DFT results

When Tl3AsO4 (P63) is calculated with r2SCAN meta-GGA, the mean Bader charge on thallium atoms is 0.73 e, the mean Bader charge on arsenic atoms is 2.75 e and the mean Bader charge on oxygen atoms is -1.23 e.
When Hf6PtIn2 (P-62m) is calculated with r2SCAN meta-GGA, the D(EF) is 0.72 per eV per atom.
When La(SeO3)F (P-1) is calculated with r²SCAN + spin-orbit coupling, the valence-band spin-splitting energy is 0.00 meV, the valence-band linear Rashba/Dresselhaus spin-splitting coefficient is 0.00 eV Å, the conduction-band spin splitting is 0.00 meV and the linear spin-splitting coefficient of the conduction band is 0.00 eV Å.
When Rb3PrPm2Te6 (rubidium praseodymium promethium telluride) (C2/m) is calculated with r²SCAN+rVV10, the me* (DOS) is 1.3 m_0, the CB effective density of states at 300 K is 3.7e+19 cm^-3, the energy difference between the first and second conduction bands is 0.21 eV, the hole eff. mass is 0.55 m_0, the mh* (DOS) is 1.1 m_0 and the effective DOS Nv (T = 300 K) is 2.8e+19 cm^-3.
We ran r2SCAN meta-GGA on intermetallic Zr8CuAl2 (P4/mmm) and found that its NN Zr–Cu separation is 2.78 angstrom, its NN Zr–Al separation is 3.05 angstrom and its shortest Zr–Zr distance is 3.08 angstrom.
We ran r²SCAN+U on Ca2MnSbO6 (P-1) and found that its modulus of elasticity in shear is 82.4 GPa, its E-modulus is 210 GPa, its Poisson's ratio is 0.27, its ρ_calc is 5.00 g/cm³, its bulk modulus under hydrostatic loading is 152 GPa and its A^U is 0.31.
When La5Cu6 (Cmmm) is calculated with r2SCAN meta-GGA, the bulk modulus B is 50 GPa.
When Ca2Zn4GeSi3 (P-4m2) is calculated with r2SCAN meta-GGA, the real part ε1 of the complex permittivity for 633 nm light is 14 and the dielectric loss factor ε″ at 633 nm wavelength is 17.